Simulation summary

| Crystal | System | Functional | Remark | C 1s XPS binding energy referred to the vacuum level of the surface before adsorption and calibrated to a single measured peak [eV] |
|---|---|---|---|---|
| amorphous SiO2 with 4.1 OH per nm² | C atom (in a molecule with no bond to the surface; bonded to H, 2 C and Zr; one of 5 alike) of intact adsorbed ZrCp(NMe2)3, coverage 0.69 per nm² | HSE06 ΔSCF on r2SCAN+rVV10 geometries | its lab check passed, but had no case like this; one small patch, and a learned potential made the glass; the surface is metastable, as it has a lower form; at best metastable, as a reacted form is lower | 290.63 |